Calculated properties

InAuZr₂ (space group No. 47) by r2SCAN meta-GGA → size of the spin moment per zirconium atom with spin-orbit interaction included 0.43 μB
Y4Te3Se (space group Cmmm) by HSE06 hybrid DFT → calculated VBM–CBM gap 0.0 eV
KNa2Mg2H7 (space group I4/mmm) by r²SCAN+rVV10 → number of electrons in occupied 3p states per K atom 6.0, occupied K 3p band center relative to the valence band maximum -12.70 eV, number of electrons in occupied 1s states per H atom 1.6, occupied H 1s band center relative to the valence band maximum -1.78 eV
Sn₂CoLa₆S₁₄ (space group No. 143) by r2SCAN meta-GGA → number of electrons in occupied 5d states per La atom 1.7, number of electrons in occupied 4f states per La atom 0.2, occupied La 4f band center relative to the valence band maximum -1.52 eV, number of electrons in occupied 3d states per Co atom 7.4, occupied Co 3d band center relative to the valence band maximum -2.33 eV, number of electrons in occupied 5s states per Sn atom 1.1
C₁₃H₁₈BrNO₂ (space group No. 2) by r²SCAN+rVV10 shifted to the HSE06 gap → RI at 589 nm (vibration direction 14° from b) 1.55, refractive index at 589 nm in a direction 29° from the a axis 1.81, 589 nm refractive index for polarization 20° off the c-axis 2.03
MnV₃Nb₂ (space group No. 166) by r2SCAN meta-GGA → distance between the nearest vanadium and manganese atoms 2.47 Å, distance between the nearest niobium and vanadium atoms 2.88 Å
SnBaGe₃O₉ (space group No. 188) by r2SCAN meta-GGA → number of electrons in occupied 4s states per Ge atom 0.5, occupied Ge 4s band center relative to the valence band maximum -7.11 eV, number of electrons in occupied 4p states per Ge atom 1.0, occupied Ge 4p band center relative to the valence band maximum -3.80 eV, number of electrons in occupied 2p states per O atom 5.1, occupied O 2p band center relative to the valence band maximum -2.03 eV
Ta6Mn5Co (space group Immm) by r2SCAN meta-GGA → bulk elastic modulus 248 GPa